First-principles data

Q: What does DFT (r2SCAN) give for an Al-for-In substitution in bixbyite diindium trioxide (Ia-3, No. 206) (q = 0, point group S6)?
A: The interatomic distance d_Al–O from the defect Al, averaged over 6 adjacent O atoms is 1.983 Å and the net spin magnetic moment is 0 Bohr magnetons.